DFT results

At the DFT-r2SCAN level, V₂RhSb₃ (R-3c, rhombohedral) shows a formation energy from the elements of -0.27 eV/atom.
At the DFT-r2SCAN level, ordered Zr₀.₅Ti₀.₅Be₂ (F-43m, cubic) (spin-unpolarized) shows a formation energy from the elements of -0.12 eV/atom.
At the r2SCAN+rVV10 level, RbIBr₂ (Pnma, orthorhombic) shows a formation energy from the elements of -1.09 eV/atom.
According to DFT-r2SCAN, Mn2AsP (Pmmn) has a formation energy from the elements of -0.49 eV/atom.
At the r2SCAN+U level, NiAuF₆ (P-1, triclinic) shows a formation energy from the elements of -1.37 eV/atom.
According to DFT-r2SCAN, ScRu₂Si₂ (I4/mmm, tetragonal) has a formation energy from the elements of -0.85 eV/atom.
At the DFT-r2SCAN level, Mn₂GeN₃ (Cmc2₁, orthorhombic) shows a formation energy from the elements of -0.37 eV/atom.
According to DFT-r2SCAN, Pd2As (P-62m) has a formation energy from the elements of -0.36 eV/atom.
At the r2SCAN+D4 level, rock-salt HgTe (Fm-3m) shows a formation energy from the elements of -0.06 eV/atom. In the lab, HgTe (F-43m) shows a formation enthalpy of -33.9 kJ/mol (298 K).
According to r2SCAN+rVV10, La3ScSe6 (R-3c) has a formation energy from the elements of -2.20 eV/atom.
According to r2SCAN+rVV10, (H3O)F (Pnma) has a formation energy from the elements of -1.36 eV/atom.
At the DFT-r2SCAN level, Ag₄SO₄ (I-42m, tetragonal) shows a formation energy from the elements of -0.72 eV/atom.
According to r2SCAN+rVV10, RbBePS₄ (I-4, tetragonal) has a formation energy from the elements of -0.94 eV/atom.
According to DFT-PBE, SrPdSi (P2₁3, cubic) has a formation energy from the elements of -0.76 eV/atom.
At the DFT-HSE06 level, α-BaAlF₅ shows a formation energy from the elements of -3.92 eV/atom.
At the DFT-r2SCAN level, CsYF₃ (Pm-3m, cubic) shows a formation energy from the elements of -3.26 eV/atom.
At the DFT-PBE level, Dy₄Tl₃ (R-3, rhombohedral) shows a formation energy from the elements of -0.30 eV/atom.
According to DFT-r2SCAN, CuMgMn4Ge2O12 (P1) has a formation energy from the elements of -1.94 eV/atom.
According to r2SCAN+rVV10, LaAs2 (P21/c) has a formation energy from the elements of -1.25 eV/atom.
At the DFT-PBE level, LaF₃ (Fm-3m, cubic) shows a formation energy from the elements of -3.96 eV/atom. Experiment gives LaF3 (P-3c1) a formation enthalpy of -1763.9 kJ/mol.
At the DFT-r2SCAN level, Hf₂MnIr (Fm-3m, cubic) shows a formation energy from the elements of -0.61 eV/atom.
At the r2SCAN+U level, Rb₂LiCoF₆ (Fm-3m, cubic) shows a formation energy from the elements of -2.78 eV/atom.
At the r2SCAN+U level, CrNbVO₆ (P4₂nm, tetragonal) shows a formation energy from the elements of -2.65 eV/atom.
According to DFT-r2SCAN, PaCl₄F (I4/m, tetragonal) has a formation energy from the elements of -2.49 eV/atom.